First-principles data

a free-standing (100) film of 6 cation layers cut from monoclinic (P21/c) HfO2, at -3% biaxial strain, bare; one-shot HSE06 on r²SCAN+rVV10 orbitals and geometries (remark: not checked against measurements; the k-mesh can miss a band edge); ionisation energy I (mean of top and bottom faces): 8.36 eV; electron affinity referenced to the mean vacuum level of the two surfaces: 2.72 eV; calculated E_gap (counting any surface states): 5.6 eV
unsupported 6-cation-layer Hf0.5Zr0.5O2 (001) slab cleaved from the monoclinic P21/c phase, Hf and Zr in alternate planes, with 2 H2O taken up on each face per 27 Å² cell; HSE06 on r²SCAN+rVV10 geometries (remark: this method missed its lab check; sensitive to the arrangement of H; the k-mesh can miss a band edge); ionization energy (IE) from the bulk VBM to the higher of the two faces' vacuum levels: 7.16 eV; E_vac − E_VBM(bulk) on the side with the lower vacuum level: 6.91 eV
unsupported 6-cation-layer HfO2 (-111) slab cleaved from the monoclinic P21/c phase, bare, doped with 1 La for Hf and 1 interstitial H per 44 Å² cell, dopants in the outermost cation layer; one-shot HSE06 on r²SCAN+rVV10 orbitals and geometries (remark: not checked against measurements; the k-mesh can miss a band edge); dopant-side surface ionization potential: 6.21 eV; IE (face away from the dopants): 7.60 eV; χ (dopant-side surface): 0.88 eV; χ (surface far from the dopants): 2.26 eV; calculated E_gap (counting any surface states): 5.3 eV
a free-standing (100) film of 6 cation layers cut from monoclinic (P21/c) ZrO2, at -3% biaxial strain, bare; one-shot HSE06 on r²SCAN+rVV10 orbitals and geometries (remark: not checked against measurements; the k-mesh can miss a band edge); ionisation energy I (mean of top and bottom faces): 8.29 eV; electron affinity referenced to the mean vacuum level of the two surfaces: 2.85 eV; calculated E_gap (counting any surface states): 5.4 eV
a free-standing (110) film of 3 cation layers cut from zinc blende (F-43m) ZnO, indexed on a 4.5 × 4.5 × 4.5 Å cell, bare; HSE06 on r²SCAN+rVV10 geometries (remark: not checked against measurements; the k-mesh can miss a band edge); ionisation energy I (mean of top and bottom faces): 6.72 eV; electron affinity referenced to the mean vacuum level of the two surfaces: 3.69 eV; calculated E_gap (counting any surface states): 3.0 eV
freestanding (001)-oriented film of GeO2 in the α-PbO2 structure (Pbcn, 10 cation layers thick), indexed on a 4.3 × 5.3 × 4.8 Å cell, bare; one-shot HSE06 on r²SCAN+rVV10 orbitals and geometries (remark: not checked against measurements; the k-mesh can miss a band edge); ionisation energy I (mean of top and bottom faces): 8.80 eV; electron affinity referenced to the mean vacuum level of the two surfaces: 4.88 eV; calculated E_gap (counting any surface states): 3.9 eV
4-cation-layer brookite TiO2(210) slab in vacuum, indexed on a 9.2 × 5.4 × 5.1 Å cell, bare; one-shot HSE06 on r²SCAN+rVV10 orbitals and geometries (remark: not checked against measurements; the k-mesh can miss a band edge); ionisation energy I (mean of top and bottom faces): 8.25 eV